DFT results

transition-state theory on r2SCAN+rVV10 (no better than guessing on published processes) predicts that the initial uptake of tetrakis(tert-butoxo)hafnium with no inhibitor on TiN(111), with a full layer of NH in the places of the next N versus amorphous HfO2 with 6.7 OH per nm² (precursor at 10 Pa) (remark: this method missed its lab check on sticking probabilities; first steps on ideal surfaces, not a film's selectivity; one patch of a glass that a learned potential made; this approach missed its lab check on selectivity; uptake on NH-covered TiN may be too high) has a decadic logarithm of the precursor uptake rate on TiN covered with NH divided by that on HfO2 at 150 °C of -7.8, a decadic logarithm of the precursor uptake rate on TiN covered with NH divided by that on HfO2 at 250 °C of -8.2 and a decadic logarithm of the precursor uptake rate on TiN covered with NH divided by that on HfO2 at 350 °C of -8.4.